First-principles data

A neutral S vacancy (site 3 of 3) in Mo4Se5S3 (space group Cm) (24-atom cell, from the pure elements) was studied in PBE+D3(BJ), where its formation energy equals 3.50 eV.

Within PBEsol+D3(BJ), a (11-20)-oriented surface of 2H-aluminum phosphide (17.4 Å slab) is found to have an electron affinity of 3.79 eV.